Computed values

r²SCAN+rVV10 run on CuNiCa₂ [R3m, no. 160] finished: mean Bader charge (Ca) = 1.03 e, mean Bader charge (Ni) = -1.13 e, mean Bader charge (Cu) = -0.93 e
DFT (r2SCAN) run on Co₃Nb₂B₂ [C2/m, no. 12] finished: mean Bader charge (Nb) = 1.30 e, mean Bader charge (Co) = -0.28 e, mean Bader charge (B) = -0.88 e
DFT (r2SCAN) run on IrLiRb₂H₆ [P-3m1, no. 164] finished: mean Bader charge (Rb) = 0.82 e, mean Bader charge (Li) = 0.87 e, mean Bader charge (Ir) = 0.02 e, mean Bader charge (H) = -0.42 e
DFT (r2SCAN) run on Ca5In4Al [P4/mmm] finished: mean Bader charge (Ca) = 1.30 e, mean Bader charge (In) = -1.30 e, mean Bader charge (Al) = -1.30 e
r²SCAN+rVV10 run on AlCsPo₂ [C2/c, no. 15] finished: mean Bader charge (Cs) = 0.77 e, mean Bader charge (Al) = 1.80 e, mean Bader charge (Po) = -1.29 e
r²SCAN+rVV10 run on NaSrBiSe3 [P21/m] finished: mean Bader charge (Na) = 0.86 e, mean Bader charge (Sr) = 1.49 e, mean Bader charge (Bi) = 1.18 e, mean Bader charge (Se) = -1.17 e
DFT (r2SCAN) run on MgLi₂GeO₄ [Pmn2₁, no. 31] finished: mean Bader charge (Li) = 0.89 e, mean Bader charge (Mg) = 1.74 e, mean Bader charge (Ge) = 2.42 e, mean Bader charge (O) = -1.49 e
r²SCAN+rVV10 run on ZnCuSr₂ [R3m, no. 160] finished: mean Bader charge (Sr) = 0.93 e, mean Bader charge (Cu) = -1.01 e, mean Bader charge (Zn) = -0.84 e
DFT (r2SCAN) run on Al₄InAu₃Y₂ [P-4m2, no. 115] finished: mean Bader charge (Y) = 1.73 e, mean Bader charge (Au) = -2.89 e, mean Bader charge (In) = -0.69 e, mean Bader charge (Al) = 1.48 e
DFT (r2SCAN) run on TlFrF₃ [Fm-3m, no. 225] finished: mean Bader charge (Fr) = 0.94 e, mean Bader charge (Tl) = 1.39 e, mean Bader charge (F) = -0.78 e
DFT (r2SCAN) run on ErSi₂ [Cmcm, no. 63] finished: mean Bader charge (Er) = 1.52 e, mean Bader charge (Si) = -0.76 e
DFT (r2SCAN) run on K14ZnGe16 [Pmn21] finished: mean Bader charge (K) = 0.76 e, mean Bader charge (Zn) = 0.09 e, mean Bader charge (Ge) = -0.67 e
DFT (r2SCAN) run on Ga₃RuLa [Pm-3m, no. 221] finished: mean Bader charge (La) = 1.40 e, mean Bader charge (Ru) = -0.83 e, mean Bader charge (Ga) = -0.19 e
DFT (r2SCAN) run on HfZrRh [I4mm] finished: mean Bader charge (Rh) = -1.64 e
DFT (r2SCAN) run on Al₂Pt₅Y [I4/mmm, no. 139] finished: mean Bader charge (Y) = 1.82 e, mean Bader charge (Pt) = -1.26 e, mean Bader charge (Al) = 2.24 e
DFT (r2SCAN) run on BaMn₂O₈ [Fddd, no. 70] finished: mean Bader charge (Ba) = 1.72 e, mean Bader charge (Mn) = 1.94 e, mean Bader charge (O) = -0.70 e
DFT (r2SCAN) run on CuRhMgSc [F-43m, no. 216] finished: mean Bader charge (Sc) = 1.55 e, mean Bader charge (Mg) = 1.56 e, mean Bader charge (Rh) = -2.06 e, mean Bader charge (Cu) = -1.06 e
DFT (r2SCAN) run on Li3ScTi2S6 [P-1] finished: mean Bader charge (Li) = 0.90 e, mean Bader charge (Sc) = 1.84 e, mean Bader charge (Ti) = 1.74 e, mean Bader charge (S) = -1.34 e
DFT (r2SCAN) run on Ga₂Au₄TiSc [P4/mmm, no. 123] finished: mean Bader charge (Sc) = 1.65 e, mean Bader charge (Ti) = 1.55 e, mean Bader charge (Au) = -1.02 e, mean Bader charge (Ga) = 0.44 e
DFT (r2SCAN) run on K3Ag3ZnF8 [R-3m] finished: mean Bader charge (K) = 0.88 e, mean Bader charge (Ag) = 0.75 e, mean Bader charge (Zn) = 1.49 e, mean Bader charge (F) = -0.80 e
DFT (r2SCAN) run on ThRh2B2C [I4/mmm] finished: mean Bader charge (Th) = 2.10 e, mean Bader charge (Rh) = -0.54 e, mean Bader charge (B) = 0.71 e, mean Bader charge (C) = -2.43 e
DFT (r2SCAN) run on IrRu₂HfB [P4/mmm, no. 123] finished: mean Bader charge (Hf) = 1.88 e, mean Bader charge (Ru) = -0.40 e, mean Bader charge (Ir) = -0.97 e, mean Bader charge (B) = -0.12 e
DFT (r2SCAN) run on Zn₂NiY [Cmcm, no. 63] finished: mean Bader charge (Y) = 1.70 e, mean Bader charge (Ni) = -0.91 e, mean Bader charge (Zn) = -0.39 e
r²SCAN+rVV10 run on MnRb₂Se₂ [Ibam, no. 72] finished: mean Bader charge (Rb) = 0.79 e, mean Bader charge (Mn) = 1.03 e, mean Bader charge (Se) = -1.30 e
DFT (r2SCAN) run on Zn₂Rh₃Ta [P4/mmm, no. 123] finished: mean Bader charge (Ta) = 1.53 e, mean Bader charge (Rh) = -0.77 e, mean Bader charge (Zn) = 0.39 e
r²SCAN+rVV10 run on Ac₂KCl₇ [R-3m, no. 166] finished: mean Bader charge (K) = 0.87 e, mean Bader charge (Ac) = 2.29 e, mean Bader charge (Cl) = -0.78 e
DFT (r2SCAN) run on Sn₄AlAu₃Ba₂ [P-4m2, no. 115] finished: mean Bader charge (Ba) = 1.30 e, mean Bader charge (Au) = -1.04 e, mean Bader charge (Al) = 0.84 e, mean Bader charge (Sn) = -0.08 e
r²SCAN+U+rVV10 run on MoTlH₂Br₈ [P-1, no. 2] finished: mean Bader charge (Tl) = 0.87 e, mean Bader charge (Mo) = 1.71 e, mean Bader charge (H) = 0.21 e, mean Bader charge (Br) = -0.37 e
DFT (r2SCAN) run on Al₃Cu₁₀ [P6₃/m, no. 176] finished: mean Bader charge (Cu) = -0.49 e, mean Bader charge (Al) = 1.65 e
DFT (r2SCAN) run on Ga₅Au₃Ca₂ [Cmc2₁, no. 36] finished: mean Bader charge (Ca) = 1.40 e, mean Bader charge (Au) = -1.25 e, mean Bader charge (Ga) = 0.19 e
r²SCAN+rVV10 run on Bi₂In₂Cs [I4/mmm, no. 139] finished: mean Bader charge (Cs) = 0.74 e, mean Bader charge (In) = 0.24 e, mean Bader charge (Bi) = -0.61 e
DFT (r2SCAN) run on RuScGe₂ [Pbam, no. 55] finished: mean Bader charge (Sc) = 1.55 e, mean Bader charge (Ru) = -0.68 e, mean Bader charge (Ge) = -0.44 e